OsIr7Al8 (space group Pm-3m) was studied in phonons alone in r2SCAN, at 300 K, where its electronic mean free path ℓ at T = 300 K calculated with r²SCAN equals 145.4 nm.
Th3Ti2N6 (space group I4/mmm) was studied in phonons alone in r2SCAN, at 300 K, where its electronic mean free path ℓ at T = 300 K calculated with r²SCAN equals 2.8 nm.
Sc3PbC (space group Pm-3m) was studied in phonons alone in r2SCAN, at 300 K, where its electronic mean free path ℓ at T = 300 K calculated with r²SCAN equals 8.0 nm.
Li2Ni4GeSi (space group P4/mmm) was studied in phonons alone in r2SCAN, at 300 K, where its electronic mean free path ℓ at T = 300 K calculated with r²SCAN equals 11.1 nm.
Ac2GeBr (space group R-3m) was studied in phonons alone in r2SCAN, at 300 K, where its electronic mean free path ℓ at T = 300 K calculated with r²SCAN equals 5.5 nm.
Within phonons alone in r2SCAN, at 300 K, YCu3Al2 (space group Cmmm) is found to have an electronic mean free path ℓ at T = 300 K calculated with r²SCAN of 11.5 nm.
Within phonons alone in r2SCAN, at 300 K, Li2PdPt (space group P-3m1) is found to have an electronic mean free path ℓ at T = 300 K calculated with r²SCAN of 29.2 nm.
Li2ZnGe (space group P6_3/mmc) was studied in phonons alone in r2SCAN, at 300 K, where its electronic mean free path ℓ at T = 300 K calculated with r²SCAN equals 18.9 nm.
YbCdPb (space group P-62m) was studied in phonons alone in r2SCAN, at 300 K, where its electronic mean free path ℓ at T = 300 K calculated with r²SCAN equals 10.4 nm.
Within phonons alone in r2SCAN, at 300 K, CeSbN (space group P4/nmm) is found to have an electronic mean free path ℓ at T = 300 K calculated with r²SCAN of 10.4 nm.
Within phonons alone in r2SCAN, at 300 K, BaMg2Ag2 (space group I4/mmm) is found to have an electronic mean free path ℓ at T = 300 K calculated with r²SCAN of 11.9 nm.
Within phonons alone in r2SCAN, at 300 K, TaMoAs2 (space group P-6m2) is found to have an electronic mean free path ℓ at T = 300 K calculated with r²SCAN of 6.4 nm.